Calculated properties

CaPd3P2 [C2/m] by r2SCAN -> energy of formation -0.83 eV per atom
Cr9CoB6 [I4/m] by r2SCAN -> shear strain at the peak stress 16 %, ideal shear strength of the (001) planes along a 26.0 GPa